DFT results

BaVS$_{3}$ in P6$_{3}$/mmc, #194; HSE06; net magnetization: 0.20 Bohr magnetons per atom
SrSeO$_{4}$ in F-43m, #216; PBEsol; average electron effective mass: 0.41 m₀